First-principles data

We ran PBEsol on the (112̄0) surface of BaPdGe₂ (space group R3̄m) (thickness t = 4.3 Å) and found that its workfunction is 3.23 eV.